Within r2SCAN+rVV10 with HSE06 band edges, TaN(10-10) (P-6m2)/cubic ZnTe(110) (remark: this method failed a lab check: a barrier's change between two metals on one substrate) is found to have a ΦBn of 1.70 eV and a ΦBp of 0.334 eV.
cubic LaNi2(100)/hexagonal AlN(11-20) was studied in r2SCAN+rVV10 with HSE06 band edges (remark: this method failed a lab check: a barrier's change between two metals on one substrate), where its ΦBn equals 2.57 eV and its ΦBp equals 3.08 eV.